WGeO$_{4}$ (space group P2$_{1}$3, no. 198) by PET-OMat-S (machine-learned potential) -> E − E(Pnna) 102.6 meV/atom